Computed values

* OH-terminated α-cristobalite SiO₂(101), 4.9 single SiOH/nm², reaction O-AlMe(OiPr)* + H → O-AlMe* + iPrOH (ligand's removal by a hydrogen atom; following O-H* + AlMe2(OiPr) → O-AlMe(OiPr)* + CH4; the grafted Al is bonded to one O and one OH of the surface), 1.63 nm² cell: ωB97M-V//r²SCAN+rVV10 (remark: not checked against measurements) ΔE‡ (from the adsorbed state) 0.93 eV, ETS relative to separated reactants 0.97 eV, reverse activation energy from the adsorbed products 0.40 eV, overall kinetic barrier for reaction and desorption (largest cumulative climb between any state and a later one) 1.23 eV